r2SCAN+rVV10 with HSE06 band edges run on Cd2ZnTe3 in Cc, In on Cd's site, site 4a at 0.0 0.25 0.5 (remark: further charges may be stable) finished: number of unpaired electrons per defect of charge +1 = 0.00, number of unpaired electrons per defect of charge 0 = 1
r2SCAN with HSE06 band edges run on KNaSmTaO5 in P4/nmm, Ba on K's site (remark: further charges may be stable) finished: number of unpaired electrons per defect of charge +1 = 0.00, number of unpaired electrons per defect of charge 0 = 1
DFT-r2SCAN run on NbRuP in Pnma, (001)-oriented surface, outermost layer Ru, subsurface P finished: surface energy γ = 2.50 J/m²
r2SCAN with HSE06 band edges run on BaZnTe2O7 in Ama2, C on O's site, site 4b at 0.25 0.48 0.97 (remark: further charges may be stable) finished: emission FWHM at 300 K for hole capture in charge state 0 = 0.50 eV
r2SCAN with HSE06 band edges run on YSc2N3 in P-3m1, Zr on Y's site (remark: Its formation energy is below zero at every Fermi level, so either the crystal takes up this defect in bulk, or a competing phase that would limit it isn't listed) finished: (+/0) CTL above the VBM = 0.91 eV, donor ionization energy (+/0) = 0.00 eV
r2SCAN+U run on BaMo2O2(P2O7)2 in P21/c finished: shortest P–O distance = 1.47 Å, shortest Mo–O distance = 1.66 Å, shortest Ba–O distance = 2.62 Å
DFT-HSE06 run on Sr3O(CO4) in I4/mcm, N_O defect, at fractional coordinates (0.12, 0.62, 0.33), position 16l finished: (2+/+) CTL above the VBM = 1.05 eV, (2+/+) CTL below the CBM = 5.53 eV, (+/0) CTL above the VBM = 1.28 eV, donor ionization energy (+/0) = 5.30 eV, acceptor ionization energy (0/−) = 2.34 eV, (0/−) CTL below the CBM = 4.24 eV
r2SCAN with HSE06 band edges run on Dy2O3 in Ia-3, interstitial Dy finished: emission FWHM at 300 K for hole capture in charge state +2 = 0.57 eV
DFT-HSE06 run on ordered Mg0.75Zn0.25O in P-43m, N_O defect finished: (2+/+) CTL above the VBM = 0.91 eV, (2+/+) CTL below the CBM = 3.54 eV, (+/0) CTL above the VBM = 0.94 eV, donor ionization energy (+/0) = 3.51 eV, acceptor ionization energy (0/−) = 2.82 eV, (0/−) CTL below the CBM = 1.63 eV
DFT-r2SCAN run on Pt2In3 in P-3m1, (10-10)-oriented surface, outermost layer a half-occupied layer of In, subsurface PtIn finished: surface energy γ = 1.02 J/m²
DFT-HSE06 run on spinel ZnIn2O4 in Fd-3m, (100) surface, ending in half a plane of Zn over In2O4, from the bulk band edges finished: E_vac − E_CBM = 3.99 eV
DFT-HSE06 run on lanthanum diphosphide in Cc, (110)-oriented surface, outermost layer a half-occupied layer of P, subsurface P and LaP, from the bulk band edges finished: VBM depth below vacuum = 4.55 eV
DFT-r2SCAN run on K2Zn(NH2)4 in P-1, (001) surface, ending in H over H, from the bulk band edges finished: VBM depth below vacuum = 4.13 eV
DFT-r2SCAN run on rutile TiO2 in P42/mnm, vacancy of O next to a vacancy of Ti (remark: sensitive to the host's soft mode; the host may rearrange around v_O–v_Ti(+1)) finished: (+/2−) CTL above the VBM = 0.32 eV
r2SCAN+U run on ilmenite-type MnSnO3 in R-3, (01-12) surface, ending in O over O and Mn finished: surface energy γ = 1.29 J/m²
DD-RSH-CAM run on X2-yttrium orthosilicate in C2/c, V_O defect, 8f lattice site located at 0.09, 0.5, 0.14 (remark: further charges may be stable) finished: emission FWHM at 300 K for hole capture in charge state -1 = 0.65 eV